We ran r2SCAN+U on RbKNpO4 (I4mm) and found that its electrons per atom (filled shells, Np 5f) is 3.6, its band centre from the valence band top (filled shells, Np 5f) is -1.36 eV, its electrons per atom (filled shells, O 2p) is 4.7 and its band centre from the valence band top (filled shells, O 2p) is -2.03 eV.
We ran DFT (r2SCAN) on Zr2FeSi (No. 38) and found that its electrons per atom (filled shells, Zr 4d) is 3.1, its band centre from the Fermi level (filled shells, Zr 4d) is -1.90 eV, its electrons per atom (filled shells, Fe 3d) is 6.8, its band centre from the Fermi level (filled shells, Fe 3d) is -2.17 eV, its electrons per atom (filled shells, Si 3p) is 3.1 and its band centre from the Fermi level (filled shells, Si 3p) is -2.90 eV.
When (NO2)ClO4 (No. 15) is calculated with r2SCAN+rVV10, the electrons per atom (filled shells, N 2p) is 2.2, the band centre from the valence band top (filled shells, N 2p) is -11.24 eV, the electrons per atom (filled shells, Cl 3p) is 1.4, the band centre from the valence band top (filled shells, Cl 3p) is -7.02 eV, the electrons per atom (filled shells, O 2p) is 4.3 and the band centre from the valence band top (filled shells, O 2p) is -3.79 eV.
When Hf3Ni4As4 (Pm) is calculated with DFT (r2SCAN), the electrons per atom (filled shells, Hf 5d) is 3.2, the band centre from the Fermi level (filled shells, Hf 5d) is -3.38 eV, the electrons per atom (filled shells, Ni 3d) is 8.9, the band centre from the Fermi level (filled shells, Ni 3d) is -2.34 eV, the electrons per atom (filled shells, As 4s) is 1.5 and the band centre from the Fermi level (filled shells, As 4s) is -12.41 eV.
When RbV4Cl11 (No. 51) is calculated with r2SCAN+U+rVV10, the electrons per atom (filled shells, Rb 4p) is 6.0, the band centre from the Fermi level (filled shells, Rb 4p) is -10.60 eV, the electrons per atom (filled shells, V 3d) is 3.5, the band centre from the Fermi level (filled shells, V 3d) is -2.07 eV, the electrons per atom (filled shells, Cl 3p) is 5.5 and the band centre from the Fermi level (filled shells, Cl 3p) is -3.78 eV.
When Cs2AcBiS4 (No. 10) is calculated with r2SCAN+rVV10, the electrons per atom (filled shells, Ac 5f) is 0.5, the band centre from the valence band top (filled shells, Ac 5f) is -2.63 eV, the electrons per atom (filled shells, S 3p) is 4.9 and the band centre from the valence band top (filled shells, S 3p) is -1.30 eV.
We ran DFT (r2SCAN) on Ir2InB2 (No. 139) and found that its electrons per atom (filled shells, B 2p) is 2.3 and its band centre from the Fermi level (filled shells, B 2p) is -6.22 eV.
When Ti5WAl4 (No. 123) is calculated with DFT (r2SCAN), the electrons per atom (filled shells, Ti 3d) is 3.0, the band centre from the Fermi level (filled shells, Ti 3d) is -1.68 eV, the electrons per atom (filled shells, W 5d) is 5.1, the band centre from the Fermi level (filled shells, W 5d) is -1.85 eV, the electrons per atom (filled shells, Al 3p) is 2.4 and the band centre from the Fermi level (filled shells, Al 3p) is -3.06 eV.
We ran r2SCAN+rVV10 on C8H13NO3S (No. 4) and found that its electrons per atom (filled shells, C 2p) is 2.7, its band centre from the valence band top (filled shells, C 2p) is -4.56 eV, its electrons per atom (filled shells, H 1s) is 0.7, its band centre from the valence band top (filled shells, H 1s) is -5.35 eV, its electrons per atom (filled shells, O 2p) is 4.6 and its band centre from the valence band top (filled shells, O 2p) is -3.52 eV.
We ran DFT (r2SCAN) on BaYb2O4 (Pnma) and found that its electrons per atom (filled shells, Ba 5p) is 5.8, its band centre from the valence band top (filled shells, Ba 5p) is -11.51 eV, its electrons per atom (filled shells, Yb 5d) is 1.2, its band centre from the valence band top (filled shells, Yb 5d) is -2.97 eV, its electrons per atom (filled shells, Yb 4f) is 13.1 and its band centre from the valence band top (filled shells, Yb 4f) is -1.61 eV.
We ran DFT (r2SCAN) on Na3NpHf2N6 (No. 12) and found that its electrons per atom (filled shells, N 2p) is 4.0 and its band centre from the valence band top (filled shells, N 2p) is -2.24 eV.
We ran DFT (r2SCAN) on Sc4BiSe2 (Cmcm) and found that its electrons per atom (filled shells, Se 4p) is 4.7 and its band centre from the Fermi level (filled shells, Se 4p) is -5.32 eV.
When Mg8Ir2In (No. 8) is calculated with DFT (r2SCAN), the electrons per atom (filled shells, Ir 5d) is 8.8, the band centre from the Fermi level (filled shells, Ir 5d) is -2.07 eV, the electrons per atom (filled shells, In 5s) is 1.7, the band centre from the Fermi level (filled shells, In 5s) is -5.88 eV, the electrons per atom (filled shells, In 5p) is 3.8 and the band centre from the Fermi level (filled shells, In 5p) is -2.50 eV.
We ran DFT (r2SCAN) on Mg5IrAg (P4/mmm) and found that its electrons per atom (filled shells, Ir 5d) is 8.9, its band centre from the Fermi level (filled shells, Ir 5d) is -2.26 eV, its electrons per atom (filled shells, Ag 4d) is 9.9 and its band centre from the Fermi level (filled shells, Ag 4d) is -5.35 eV.
When Bi3AsTe3S3 (No. 160) is calculated with r2SCAN+rVV10, the electrons per atom (filled shells, Te 5s) is 1.9, the band centre from the valence band top (filled shells, Te 5s) is -10.78 eV, the electrons per atom (filled shells, Te 5p) is 4.2, the band centre from the valence band top (filled shells, Te 5p) is -2.35 eV, the electrons per atom (filled shells, S 3p) is 4.7 and the band centre from the valence band top (filled shells, S 3p) is -2.74 eV.
When CsCl-type DyAl is calculated with DFT (r2SCAN), the electrons per atom (filled shells, Dy 5d) is 2.3, the band centre from the Fermi level (filled shells, Dy 5d) is -2.25 eV, the electrons per atom (filled shells, Al 3p) is 2.1 and the band centre from the Fermi level (filled shells, Al 3p) is -2.32 eV.